{"compound": "InGa2As3", "space_group": "P1", "system": "In-site Sn (Sn_{In}), 1 in 6", "method": "PET-OMat-S (machine-learned potential)", "substitution energy [eV]": 0.49}
{"compound": "L11 PtCu", "system": "Pt-site Ag (Ag_{Pt}), 1 in 16", "method": "SG4", "substitution energy [eV]": 0.72}
{"compound": "LiBa2AgP2", "space_group": "P-6m2", "system": "Cd substituting for Li, 1 in 4", "method": "r²SCAN", "substitution energy [eV]": 1.23}
{"compound": "Y3Cu8Ga", "space_group": "Cm", "system": "Cu-site Ag (Ag_{Cu}) (site 2 of 4), 1 in 24", "method": "r2SCAN+SOC", "remark": "doubtful: it includes the strain energy of another functional's geometry", "substitution energy [eV]": 0.20}
{"compound": "CaY3Pt8", "space_group": "P3m1", "system": "Pt-site Cu (Cu_{Pt}) (site 2 of 4), 1 in 24", "method": "r2SCAN+rVV10", "substitution energy [eV]": 0.69}
{"compound": "HfZrSe2Te2", "space_group": "P3m1", "system": "Zr-site Sc (Sc_{Zr}) (site 1 of 2), 1 in 6", "method": "r2SCAN+D3(BJ)", "substitution energy [eV]": -0.25}
{"compound": "MgPt5Pd2", "space_group": "C2/m", "system": "Pd-site In (In_{Pd}), 1 in 8", "method": "HSE", "remark": "doubtful", "substitution energy [eV]": -1.80}
{"compound": "Nb3Te4", "space_group": "P63/m", "system": "Au substituting for Nb, 1 in 12", "method": "r²SCAN", "substitution energy [eV]": 1.75}
{"compound": "V2AlC MAX phase", "space_group": "P63/mmc", "system": "Cu substituting for V, 1 in 16", "method": "HSE", "substitution energy [eV]": 2.66}
{"compound": "Co2GeSi", "space_group": "R3", "system": "Cu substituting for Ge (site 2 of 2), 1 in 8", "method": "r²SCAN", "remark": "doubtful", "substitution energy [eV]": 0.09}
{"compound": "cubic BAs", "space_group": "F-43m", "system": "Zn substituting for B, 1 in 16", "method": "HSE", "remark": "doubtful: it includes the strain energy of another functional's geometry", "substitution energy [eV]": 1.99}
{"compound": "Mg9LaSc2", "space_group": "C2/m", "system": "Sc-site Zr (Zr_{Sc}), 1 in 6", "method": "r2SCAN+D3(BJ)", "remark": "doubtful: it includes the strain energy of another functional's geometry", "substitution energy [eV]": 0.51}
{"compound": "In3GaSe4", "space_group": "P-1", "system": "In-site Si (Si_{In}) (site 3 of 3), 1 in 12", "method": "SCAN+rVV10", "remark": "doubtful: it includes the strain energy of another functional's geometry", "substitution energy [eV]": 1.73}
{"compound": "ScV4Al8", "space_group": "I4/mmm", "system": "Al-site Zn (Zn_{Al}) (10-fold site), 1 in 16", "method": "r2SCAN+SOC", "substitution energy [eV]": 0.67}
{"compound": "NbIr", "space_group": "P4/mmm", "system": "Ta substituting for Ir, 1 in 16", "method": "SOGGA", "remark": "doubtful: it includes the strain energy of another functional's geometry", "substitution energy [eV]": 1.54}
{"compound": "In3SeF7", "system": "F-site O (O_{F}) (site 1 of 3) in a sheet, 1 in 21", "method": "GGA-PBEsol", "substitution energy [eV]": 2.95}